aqueous cleavage of the Si-H bond of SiH-H on an edge of a ten-atom cage cut from silicon and capped with H, as on a (100) face (a cluster model of silicon) by HF2⁻ with NH4⁺, reactants plus 3 explicit H2O, preformed etchant complex conc. 1 M, associative mechanism by ωB97M-V/SMD//B3LYP-D4 (remark: this method missed its lab check; the change with temperature is unreliable) -> Gibbs energy barrier at 80 °C (largest rise from the reactants or any minimum reached first) 94.4 kJ/mol, log10 of the Eyring rate per bond in s⁻¹ (80 °C, 1 mol/L of preassociated etchant) -1.1